Computed values

- Pb2RuTaO6 (P4/mmm), at 10 GPa: r2SCAN meta-GGA (V − V_0)/V_0 -4.530 %
- HfV2WO10 (hafnium vanadium tungsten oxide) (#75), at 2.5 GPa: r2SCAN meta-GGA (V − V_0)/V_0 -5.726 %
- KCN (#160), at 10 GPa: HSE06 hybrid DFT (V − V_0)/V_0 -24.98 %
- Ta2HfS2Se4 (#156), at 4 GPa: r²SCAN+D3(BJ) (V − V_0)/V_0 -7.630 %